DFT results

MACE-MPA-0 (machine-learned potential) run on ZnCaO2 (space group #123) finished: stiffness matrix element C44 = 23.03 GPa, Hill-averaged Poisson ratio = 0.294, polycrystalline longitudinal elastic wave velocity vl = 6.428 km/s, polycrystalline transverse sound velocity = 3.469 km/s, elastic-constant Debye temperature TD = 496.3 K
r2SCAN+D3(BJ) run on GeAsSe (space group Pnna), +1.5% uniaxial strain along [010] finished: E_strain = 0.949 meV atom⁻¹, uniaxial stress (tension positive) = 0.799 GPa
r2SCAN run on ZrWB4 (space group Immm) finished: mean atomic volume = 9.4 Å³/atom
PET-OMAD-S (machine-learned potential) run on Zn2Cu4Si2Se7S (space group #6) finished: mean atomic volume = 20.3 Å³/atom